First-principles data

Task: estimate the r2SCAN+rVV10 result for AuTiP (space group I4/mmm).
Answer: atomic volume 17.2 Å³/atom